Computed values

non-crystalline Si3N4 with 4.3 surface NH2 and 4.3 surface NH per square nanometer, reaction [C5H7O2]* + Ru(C6H6)(chd) → [C5H7O2]Ru(C6H6)* + chd (Ru(C6H6)(chd) = (benzene)(1,3-cyclohexadiene)ruthenium) at a full inhibitor layer of acetylacetone (enol) (bound by Hacac + NH2* → C5H7O2* + NH3; 3.4 per nm²), less one molecule per cell,, supercell area of 1.16 nm²; HSE06-D3(BJ)//r²SCAN+rVV10 (remark: not checked against measurements; from a constrained structure, not a true saddle; its edge-sharing tetrahedra may be unusually reactive; one patch of a glass that a learned potential made; the slab has a lower form; the true top may be higher); transition-state energy (relative to the separated reactants): 2.27 eV; activation barrier (from the adsorbed state): 2.91 eV
amorphous InGaZnO4 of low density (4.75 g/cm³), O atom (bonded to 2 In and 2 Zn; 2.64 Å from the defect) at an O vacancy holding one H (charge +1; as H on metal; the missing O was bonded to 3 In; nearest metals In at 1.9 Å, In at 2.1 Å, In at 2.1 Å, Zn at 3.2 Å and Zn at 3.4 Å); HSE06 on r²SCAN geometries (remark: such values missed their lab check; a learned potential made the glass); quadrupole coupling C_Q of ¹⁷O: -1.32 MHz
single In adatom on a free-standing pristine 1T-HfS2 monolayer; HSE06+rVV10 on r²SCAN+rVV10 geometries (remark: the same calculation in r2SCAN+rVV10 missed its lab check; may not be converged); energy relative to the free atom (at the transition state for passing through): 3.55 eV
single Au adatom on a pseudomorphic Au overlayer one atomic layer thick on Ru(0001); r²SCAN+rVV10 (remark: the added element's arrangement is assumed); distance to the nearest Au atom (at its lowest site): 2.73 Å; height above the clean surface's outermost atom (at its lowest site): 2.20 Å; Bader charge (at its lowest site): -0.09 e; magnitude of its Hirshfeld spin moment (at its lowest site): 0.00 μB; energy in the hcp hollow less that in the fcc hollow: 0.025 eV
gaseous TaCl4(OEt)⁺, doublet, cation of: tetrachloro(ethoxo)tantalum; ωB97X-D3(BJ); Hirshfeld charge on the Ta atom: 0.73 e; least positive Hirshfeld charge on one Cl atom: -0.03 e; most positive Hirshfeld charge on one Cl atom: 0.08 e; Hirshfeld charge on the ethoxo ligand: 0.16 e; Hirshfeld spin population on the Ta atom: 0.01; lowest Hirshfeld spin population on one Cl atom: 0.00
amorphous In-Ga-Zn oxide (In:Ga:Zn = 2:3:1), O atom (bonded to 1 In and 3 Ga; to 3 Ga without the defect; 3.13 Å from the defect) at interstitial H (charge -1; as a hydroxyl; nearest metals Ga at 2.5 Å, Ga at 2.6 Å, Ga at 2.6 Å, In at 2.9 Å and In at 2.9 Å); r2SCAN (remark: not checked against measurements; a learned potential made the glass; it may ionize in a larger cell; metals trap two of the electrons, and in HSE06 such forms are almost never as stable as charge +1; without the cell's charged background, about 0.2 eV higher per unit of positive charge; with the core hole its sign may differ); initial-state O 1s binding-energy shift (relative to its element's mean in the defect-free film): 0.24 eV; initial-state O 1s binding-energy shift (relative to the same atom without the defect): -0.16 eV
amorphous Ga2O3, O atom (bonded to 3 Ga; 3.08 Å from the defect) at an O vacancy holding one H (charge +1; as H on metal; the missing O was bonded to 3 Ga; nearest metals Ga at 1.7 Å, Ga at 2.5 Å, Ga at 2.6 Å, Ga at 3.6 Å and Ga at 3.6 Å); LAK on r²SCAN geometries (remark: such values missed their lab check; a learned potential made the glass; includes a lasting rearrangement of the glass); quadrupole coupling C_Q of ¹⁷O: 3.19 MHz
lone Ir adatom on H/Si(111) with every first-layer Si atom bearing one H; rev-vdW-DF2 (remark: the same calculation in r2SCAN+rVV10 missed its lab check on barriers; the search for paths was incomplete; a saddle lies slightly off the traced path; it lies within the top layers, so is no ordinary adatom); hopping diffusion barrier in the easiest direction: 1.000 eV
an isolated pair of neutral Cl and Zn atoms, lowest electronic state found; scalar-relativistic r²SCAN; highest occupied orbital energy (1.8 Å apart): -5.51 eV; highest occupied orbital energy (2 Å apart): -5.88 eV
wz-CoO(0001) with 5.7 bridging OH nm⁻², as a model of the native oxide on cobalt, reaction O-H* + MoO2Cl2 → O-MoO2Cl* + HCl, 1.40 nm² slab cell, gas phase at 10 Pa; transition-state theory on r²SCAN+rVV10 (remark: this method missed its lab check on sticking probabilities; a lower path may exist; a structure isn't fully relaxed; includes a rearrangement of the surface; other bonds change too; the adsorbed product is no minimum); log10 of the net rate per site in s⁻¹, ignoring competing reactions (150 °C): -4.5; log10 of the net rate per site in s⁻¹, ignoring competing reactions (250 °C): -1.3; log10 of the net rate per site in s⁻¹, ignoring competing reactions (350 °C): 0.8; log10 of the net rate per site in s⁻¹, ignoring competing reactions (450 °C): 2.4
reactant complex (RC) for WCl5 + SiH(OSiH3)3 → WHCl4 + SiCl(OSiH3)3 in the gas phase, doublet; second reactant: a molecular model of a hydride; surface modeled: silica; r²SCAN-D4//ωB97X-D3(BJ) (remark: not checked against measurements; strong spin-orbit coupling is left out); enthalpy at 298 K relative to the separated reactants: -44.4 kJ/mol
vacancy of W in free-standing monolayer WS2 (2H) under 2% biaxial compression; rev-vdW-DF2 (remark: such values missed their lab check); transition level above valence band (-1/-2): 2.10 eV; transition level below conduction band (-1/-2): -0.23 eV; transition level relative to the vacuum level (-1/-2): -3.74 eV
cleavage of the Si–Si bond in the Si cluster model Si(SiH3)F2-SiH3 by aqueous HF2⁻, explicit solvation by 3 further H2O, 1 mol dm⁻³ etchant, by an associative mechanism; ωB97M-V/SMD//B3LYP-D4 (remark: this method missed its lab check; the change with temperature is unreliable); Gibbs energy barrier at 80 °C (largest rise from the reactants or any minimum reached first): 64.9 kJ/mol; log10 of the Eyring rate per bond in s⁻¹ (80 °C, 1 mol/L of etchant): 3.3
MgCl2(10-14), reaction Mg* + 2 Cl* + NH3(g) → Mg vacancy + MgCl2(NH3)(g) at a top Mg atom (originally bonded to 5 Cl), 1.56 nm² cell; r²SCAN+rVV10 (remark: not checked against measurements); overall reaction energy per atom removed: 2.06 eV
perovskite phase of SrTiO3, film orientation: (111), biaxial strain: -2%, SG: P-1; r²SCAN+rVV10 (remark: not checked against measurements); strain energy relative to the stress-free cell: 55.1 meV per formula unit; mean in-plane stress (positive if tensile): -7.9 GPa
tetragonal (P42/nmc) phase of HfO2 doped with Ba on 3.12% of cation sites, with 1.56% of the O sites vacant for charge compensation, in-plane cell vectors of the polar phase's (001) plane scaled by 0% biaxial strain, own orientation of lowest energy, one special quasi-random Hf31BaO63 cell; r²SCAN+rVV10 (remark: the tetragonal cell is distorted, and is tetragonal only on average); density: 10.312 g/cm³; effective polar phonon frequency: 244 cm-1
SiF2(ads) on Mo(110); detailed balance with unit sticking on rev-vdW-DF2 (remark: this method missed its lab check on binding energies); log10 of the desorption rate constant in s⁻¹ (200 °C): -8.2; log10 of the desorption rate constant in s⁻¹ (300 °C): -3.9; log10 of the desorption rate constant in s⁻¹ (400 °C): -1.0
bare W(110) surface, reaction SiMe3(NMe2) → SiMe3* + NMe2* (dissociative adsorption), surface supercell of 1.13 nm²; r²SCAN+rVV10 (remark: not checked against measurements); adsorption energy before reaction (negative if bound): -1.38 eV; reaction energy (from the separated reactants to the product): -2.57 eV
the Si vacancy on Si/Ta-terminated C40 TaSi2(11-20), ideal cut, lowest-energy termination; RPBE (remark: not checked against measurements; its lowest form is Si vacancy plus Si on Ta's site plus Ta on Si's site; this ideal face wouldn't be stable in equilibrium); effective formation energy (against the bulk, stoichiometric crystal at 300 °C): 1.26 eV
platinum silicide [Pnma], O atoms dispersed at random in the lattice interstices, N_defects/N_sites = 12.0/100; PBEsol (remark: the perfect host distorts too; part may come from the host's own distortion; the lattice partly rebuilt itself on relaxing; a cell changed shape, which a film might not allow; not fully relaxed); root-mean-square displacement of the atoms from their lattice sites: 0.64 Å; largest principal strain against the perfect crystal at equal volume (in any cell, uncertain by up to 2 points): 6.5 %; mean number of Si neighbors of an interstitial: 2.1; mean number of Pt neighbors of an interstitial: 0.2
Hf2Ag [I4/mmm]; PBEsol + Boltzmann transport with electron-phonon scattering (remark: the same calculation in r2SCAN missed its lab check); phonon-limited resistivity at 295 K (along a): 19.6 μΩ cm; phonon-limited resistivity at 295 K (along c): 16.4 μΩ cm; phonon-limited resistivity at 295 K (from the conductivity's mean over directions): 18.4 μΩ cm; electron mean free path at 295 K, as ρλ over the phonon-limited resistivity: 10.3 nm
Zn-doped InAs (F-43m, 2.8×10²⁰ cm⁻³, 1.56% of In sites substituted), non-SOC calculation, ordered array of charge-neutral dopants, undoped r2SCAN+rVV10 cell parameters; r2SCAN (remark: not checked against measurements); Fermi level below the valence band edge (undoped host with as many holes in jellium): 0.115 eV
gaseous Ga(NMe2)3; PBE0-D3(BJ); dipole moment: 0.00 D; HOMO energy: -5.77 eV; calculated HOMO-LUMO gap: 5.49 eV; zero-point energy: 645.0 kJ/mol; standard entropy at 298 K: 504 J/(mol K); harmonic wavenumber of the strongest infrared band: 2963 cm-1
gaseous RuCp, name: (cyclopentadienyl)ruthenium; CCSD(T)//ωB97X-D3(BJ) (remark: not checked against measurements; a ground state's spin is unsure); adiabatic electron affinity: 0.55 eV; anion vertical detachment energy: 1.03 eV